DFT results

orthorhombic Li4CuNCl2 (Immm)
functional: HSE06
D_calc: 2.340 g/cm³
mean nearest-neighbour distance: 2.078 angstrom
length of lattice vector a: 3.648 angstrom
b-axis lattice constant: 5.909 angstrom
cell length c: 11.60 angstrom
mean interatomic distance between chlorine and its 6 nearest neighbouring atoms: 2.546 angstrom

Ta2WAl (Fm-3m)
functional: r2SCAN
D_calc: 14.18 g/cm³
mean nearest-neighbour distance: 2.793 angstrom
length of lattice vector a: 6.450 angstrom
average nearest-neighbor distance at the 8-coordinate Ta site: 2.793 angstrom

Ti4InSiC2 (P-6m2)
functional: r2SCAN
D_calc: 5.339 g/cm³
mean nearest-neighbour distance: 2.298 angstrom
length of lattice vector a: 3.093 angstrom
cell length c: 13.45 angstrom
average nearest-neighbor distance at the 12-coordinate In site: 3.054 angstrom

orthorhombic Ta3VNb2Ru2 (Fmmm)
functional: r2SCAN
D_calc: 12.63 g/cm³
mean nearest-neighbour distance: 2.742 angstrom
length of lattice vector a: 6.348 angstrom
b-axis lattice constant: 8.946 angstrom
cell length c: 9.090 angstrom
mean interatomic distance between tantalum and its 8 nearest neighbouring atoms: 2.757 angstrom

tetragonal Pd2AuCu (P4/mmm)
functional: r2SCAN
D_calc: 13.37 g/cm³
mean nearest-neighbour distance: 2.650 angstrom
length of lattice vector a: 2.826 angstrom
cell length c: 7.365 angstrom
average nearest-neighbor distance at the 12-coordinate Pd site: 2.756 angstrom

monoclinic ordered Ba0.375Sr0.625Si2 (Pm)
functional: r2SCAN
D_calc: 3.260 g/cm³
mean nearest-neighbour distance: 2.699 angstrom
length of lattice vector a: 8.950 angstrom
b-axis lattice constant: 6.560 angstrom
cell length c: 11.27 angstrom
β angle of the conventional unit cell: 90.11 deg

orthorhombic TaNi (Cmcm)
functional: r2SCAN
D_calc: 13.93 g/cm³
mean nearest-neighbour distance: 2.499 angstrom
length of lattice vector a: 3.036 angstrom
b-axis lattice constant: 9.674 angstrom
cell length c: 3.890 angstrom
average nearest-neighbor distance at the 11-coordinate Ni site: 2.652 angstrom

monoclinic Mg3CdHg2Se6 (C2/m)
functional: PBEsol
D_calc: 5.260 g/cm³
mean nearest-neighbour distance: 2.506 angstrom
length of lattice vector a: 7.219 angstrom
b-axis lattice constant: 12.44 angstrom
cell length c: 7.801 angstrom
β angle of the conventional unit cell: 107.1 deg

orthorhombic GeTiO4 (C2221)
functional: HSE06
D_calc: 2.403 g/cm³
mean nearest-neighbour distance: 1.742 angstrom
length of lattice vector a: 8.008 angstrom
b-axis lattice constant: 8.011 angstrom
cell length c: 7.950 angstrom
average nearest-neighbor distance at the 4-coordinate Ti site: 1.791 angstrom

orthorhombic CsRbLi4BiSb (Pmm2)
functional: HSE06
D_calc: 3.788 g/cm³
mean nearest-neighbour distance: 3.002 angstrom
length of lattice vector a: 4.834 angstrom
b-axis lattice constant: 7.526 angstrom
cell length c: 6.951 angstrom
mean interatomic distance between antimony and its 6 nearest neighbouring atoms: 2.808 angstrom

trigonal B7AlN8 (P3m1)
functional: r2SCAN
D_calc: 3.463 g/cm³
mean nearest-neighbour distance: 1.573 angstrom
length of lattice vector a: 2.617 angstrom
cell length c: 17.35 angstrom
average nearest-neighbor distance at the 4-coordinate B site: 1.591 angstrom

trigonal Ba3HfSnPbO9 (P3m1)
functional: r2SCAN
D_calc: 7.946 g/cm³
mean nearest-neighbour distance: 2.249 angstrom
length of lattice vector a: 5.932 angstrom
cell length c: 7.271 angstrom
average nearest-neighbor distance at the 6-coordinate Pb site: 2.154 angstrom